| formula | space group | case | functional | remark | result |
|---|---|---|---|---|---|
| TiNb11 | Cmmm | -1% uniaxial strain along [100] | r2SCAN meta-GGA | doubtful: the k-mesh, or the interpolation on it, may be too coarse | minimum first-shell coordination distance d_min of Nb 2.825 Å |
| C₄H₁₀Br₂CuN₁₀ | P1̄ | - | DFT-LDA | doubtful | mh* (harmonic average over directions) 5.933 m₀ |